At the HSE06 hybrid DFT level, a complex of tin replacing gallium and a gallium vacancy defect (Sn_Ga–Vac_Ga) in As1 Ga1 (charge 0, spin 1, about Cs symmetry, nucleus: As with 3 Ga at 2.44 to 2.46 Å, 3.71 Å from the atom with the most spin, mean of 2 alike) (remark: probably depends on the cell's size; the isotropic part lacks core polarization; in a test radical the isotropic part was over 25% off the all-electron value) shows a smallest-magnitude principal value of the ⁷⁵As hyperfine tensor of 143 MHz, an arsenic-75 hyperfine tensor eigenvalue with the middle absolute value of 147 MHz and a ⁷⁵As A-tensor principal value A3 (ordered by increasing magnitude) of 309 MHz.